Task: estimate the r²SCAN result for tetragonal BaSrB2O5 (space group No. 125).
Answer: electronic permittivity by r2SCAN 3.17